DFT results

crystal & space group & system & functional & result \\
\hline
LaPdZn & Pnma & - & MS-PBEl & mean density of states in a window of roughly ±0.4 eV centred on E$_F$ 0.646 states/eV per atom \\
Ta$_5$NbRu$_6$ & C2/m & neutral Va$_{Ru}$ (next to 2 Nb, 5 Ru and 6 Ta), 24-atom cell & r²SCAN & mean density of states in a window of roughly ±0.4 eV centred on E$_F$ 0.596 states/eV per atom \\
Ti$_{10}$TaNb & C2/m & - & HSE06 & mean density of states in a window of roughly ±0.4 eV centred on E$_F$ 1.043 states/eV per atom; ΔH$_{mix}$ relative to Ti$_5$Ta (Cmmm) and Ti$_5$Nb (Cmmm) 1.240 meV atom⁻¹ \\
LaPd2Hg2 & Fmmm & - & BEEF-vdW & mean density of states in a window of roughly ±0.4 eV centred on E$_F$ 0.594 states/eV per atom \\
Y$_3$Si$_2$ & P4/mbm & - & LDA & mean density of states in a window of roughly ±0.4 eV centred on E$_F$ 0.856 states/eV per atom \\
TiPtAl & P6$_3$/mmc & Cd$_{Al}$, 1 in 12 & PBEsol & mean density of states in a window of roughly ±0.4 eV centred on E$_F$ 0.696 states/eV per atom \\
Ti2MoBi & P4/mmm & neutral Ti-on-Mo antisite, 32-atom cell & LDA & mean density of states in a window of roughly ±0.4 eV centred on E$_F$ 0.815 states/eV per atom \\
Ca$_3$Pt$_7$Al$_2$ & C2/m & neutral Va$_{Ca}$ (20-fold site), 36-atom cell & OFR2 & mean density of states in a window of roughly ±0.4 eV centred on E$_F$ 0.448 states/eV per atom \\
TaWMo2C4 & P3m1 & B substituting for C (next to 3 Ta and 3 W), 1 in 16 & HSE06 & mean density of states in a window of roughly ±0.4 eV centred on E$_F$ 0.292 states/eV per atom \\
TaMoIr$_2$ & P4/mmm & neutral Va$_{Ir}$, 32-atom cell & LDA & mean density of states in a window of roughly ±0.4 eV centred on E$_F$ 0.795 states/eV per atom \\
PuRh$_3$ & Pm$\bar{3}$m & Sn$_{Rh}$, 1 in 24 & PBEsol & mean density of states in a window of roughly ±0.4 eV centred on E$_F$ 2.112 states/eV per atom; electron spin polarization in an energy window around E$_F$ 68.01 %; total magnetization of the cell 26.13 μB; largest single-site spin moment (m$_{max}$) 3.970 μB \\
Sc$_2$PdZn$_5$ & P2$_1$/m & Hf$_{Sc}$ (10-fold site), 1 in 8 & SCAN+rVV10 & mean density of states in a window of roughly ±0.4 eV centred on E$_F$ 0.411 states/eV per atom \\
Y$_2$Sc$_2$O & P4/mmm & - & HSE06 & mean density of states in a window of roughly ±0.4 eV centred on E$_F$ 0.747 states/eV per atom \\
Mg14InBi & P4/mmm & neutral Mg vacancy (site 1 of 5), 32-atom cell & HSE06 & mean density of states in a window of roughly ±0.4 eV centred on E$_F$ 0.340 states/eV per atom \\
Sc$_3$SeS$_2$ & Immm & neutral Va$_{Sc}$ (site 2 of 2), 30-atom cell & optPBE-vdW & mean density of states in a window of roughly ±0.4 eV centred on E$_F$ 0.505 states/eV per atom \\
NiAs-type aluminium phosphide & P6$_3$/mmc & Mo$_{Al}$, 1 in 24 & r2SCAN+D3(BJ)-ATM & mean density of states in a window of roughly ±0.4 eV centred on E$_F$ 0.137 states/eV per atom; electron spin polarization in an energy window around E$_F$ 19.14 %; total magnetization of the cell 2.634 μB; largest single-site spin moment (m$_{max}$) 1.717 μB \\
GeSi$_3$C$_3$Sn & Pm & - & r²SCAN & mean density of states in a window of roughly ±0.4 eV centred on E$_F$ 0.069 states/eV per atom \\
Co$_3$Ni$_4$Cu & P4mm & Pt$_{Ni}$ (next to 4 Cu and 8 Ni), 25% Pt & r2SCAN-L & mean density of states in a window of roughly ±0.4 eV centred on E$_F$ 1.107 states/eV per atom; electron spin polarization in an energy window around E$_F$ -64.84 %; total magnetization of the cell 7.42 μB; largest single-site spin moment (m$_{max}$) 1.810 μB \\
Sr$_3$Mn$_2$FeO$_9$ & P3m1 & - & r2SCAN-L & mean density of states in a window of roughly ±0.4 eV centred on E$_F$ 0.220 states/eV per atom; electron spin polarization in an energy window around E$_F$ 50.50 %; largest single-site spin moment (m$_{max}$) 2.952 μB \\
BaLaAu$_4$ & I$\bar{4}$m2 & - & r2SCAN+SOC & mean density of states in a window of roughly ±0.4 eV centred on E$_F$ 0.511 states/eV per atom \\
Cu3Au-type Ni$_3$Sn & - & Nb$_{Sn}$, 1 in 8 & PBEsol & mean density of states in a window of roughly ±0.4 eV centred on E$_F$ 0.619 states/eV per atom \\
MnFeCo$_2$ & P4/mmm & Ru$_{Fe}$, 1 in 8 & PBEsol & mean density of states in a window of roughly ±0.4 eV centred on E$_F$ 0.754 states/eV per atom; electron spin polarization in an energy window around E$_F$ 22.53 %; largest single-site spin moment (m$_{max}$) 2.896 μB \\
Zn$_3$Al$_5$ & R$\bar{3}$m & - & BEEF-vdW & mean density of states in a window of roughly ±0.4 eV centred on E$_F$ 0.373 states/eV per atom \\
Hf$_{11}$ZrFe$_2$Ni$_2$ & Amm2 & - & SOGGA & mean density of states in a window of roughly ±0.4 eV centred on E$_F$ 1.025 states/eV per atom \\
Sc$_3$CoAl$_3$Sn$_2$ & P31m & Cd$_{Al}$, 1 in 9 & r2SCAN+SOC & mean density of states in a window of roughly ±0.4 eV centred on E$_F$ 0.363 states/eV per atom \\
Ta$_4$WMo$_3$ & Pmmm & neutral Va$_{Mo}$ (site 1 of 2), 32-atom cell & HSE03 & mean density of states in a window of roughly ±0.4 eV centred on E$_F$ 0.744 states/eV per atom \\
Ta$_5$Nb$_3$Co & Imm2 & - & HSE06 & mean density of states in a window of roughly ±0.4 eV centred on E$_F$ 0.745 states/eV per atom; ΔH$_{mix}$ relative to Ta$_8$Co (I4/mmm) and Nb$_8$Co (I4/mmm) 2.992 meV atom⁻¹ \\
Zr4Ta2NbVGe4 & #12 & - & PBEsol & mean density of states in a window of roughly ±0.4 eV centred on E$_F$ 0.541 states/eV per atom; ΔH$_{mix}$ relative to Zr$_2$TaNbGe$_2$ (Immm) and Zr$_2$TaVGe$_2$ (Immm) 8.509 meV atom⁻¹ \\
La$_2$Ni$_3$P$_4$ & P$\bar{4}$m2 & Mn$_{Ni}$ (site 3 of 3), 1 in 12 & r2SCAN+rVV10 & mean density of states in a window of roughly ±0.4 eV centred on E$_F$ 0.383 states/eV per atom; electron spin polarization in an energy window around E$_F$ -5.60 %; total magnetization of the cell 4.026 μB; largest single-site spin moment (m$_{max}$) 3.450 μB \\
SnMoPtSe$_6$ & Cm & - & r²SCAN & mean density of states in a window of roughly ±0.4 eV centred on E$_F$ 0.435 states/eV per atom \\
Ti$_4$Pt$_3$ & R$\bar{3}$ & neutral Va$_{Ti}$ (site 2 of 3), 28-atom cell & r2SCAN+SOC & mean density of states in a window of roughly ±0.4 eV centred on E$_F$ 0.881 states/eV per atom \\
Fe$_2$Co$_3$Cu$_3$ & P$\bar{4}$m2 & - & MS2 & mean density of states in a window of roughly ±0.4 eV centred on E$_F$ 0.570 states/eV per atom; electron spin polarization in an energy window around E$_F$ -48.09 %; largest single-site spin moment (m$_{max}$) 2.794 μB \\